DFT results

Calculations on an O atom (bonded to 1 Ga and 3 Zn; 3.05 Å from the defect) at an O vacancy holding one H (charge -1; as H on metal; the missing O was bonded to 2 In and 2 Zn; nearest metals Zn at 1.9 Å, In at 2.0 Å, In at 2.5 Å, Zn at 2.8 Å and In at 3.5 Å) in amorphous InGaZnO4 generated with a cooling rate of 270 K/ps with LAK on r²SCAN geometries (remark: such values missed their lab check; a learned potential made the glass; metals trap two of the electrons, and in HSE06 such forms are almost never as stable as charge +1; includes a lasting rearrangement of the glass) yield a nuclear quadrupole coupling constant C_Q of ¹⁷O of 2.22 MHz.